Computed values

| crystal | space group | method | result |
|---|---|---|---|
| NaBaAs | P-62m | DFT (r2SCAN) | formation energy -1.07 eV/atom |
| EuCN2 | Pnnm | DFT (PBEsol) | energy to lift an f electron into the empty bands, in the Hubbard-I limit 2.2 eV |